compound	space group	case	theory	calculated band gap [eV]	experiment
rhombohedral Al₄C₃	-	(112̄0) plane strained biaxially by +2.4%	GGA-PBE	1.11	unstrained Al4C3 (R-3m): band gap 3.0 eV (approximate value)
In₆AlAs₇ (indium aluminum arsenide)	Cm	uniaxial [100] strain of +1.6%	r²SCAN+D3(BJ)	0.30	-
Mg₂ZnHgSTe₃	Pmm2	(001) plane strained biaxially by -1%	HSE06@PBE	1.31	-
Li2TaNbO6	C2	+1% uniaxial strain along [010]	r²SCAN	4.17	-
cubic SrZrO3	Pm-3m	-	HSE06@PBE	5.18	-
AgScV₂O₆ (silver scandium vanadium oxide)	P4/mmm	-	rSCAN	0.00	-
GaAl₂B₃N₆	P3m1	under 4 GPa pressure	rev-vdW-DF2	0.00	-
intermetallic MoFeIn	I4mm	using the MoFeAl cell parameters	GGA-PBE	0.00	-